DFT results

paracostibite cobalt antimony sulfide, (001)-oriented surface, 5.8 Å film by GGA-PBEsol -> WF 4.7 eV
NbScSi2 [Pmc21], (010)-oriented surface, 15.6 Å film by LDA -> WF 3.6 eV